Calculated properties

Q: What does DFT (PBEsol) give for Zn/Si co-substituted GaN in the layered hexagonal phase, kept flat, with cation-site fractions of 16.7% and 16.7%, respectively (epitaxially strained to the (0001) plane of the wurtzite phase at -2% biaxial strain, single Ga32Zn8Si8N48 SQS) (remark: not checked against measurements)?
A: The a lattice parameter is 3.090 Å and the cell length c is 5.405 Å.

Q: What does r2SCAN-D4/SMD//B3LYP-D4 give for the reaction of Si(OH)3-OH with H3PO4 in water that breaks the Si-O bond (associative pathway, 6 additional explicit waters, etchant concentration 1 mol/L) (remark: this method missed its lab check)?
A: The G(product complex) − G(separated reactants) at 25 °C is 10.8 kJ/mol.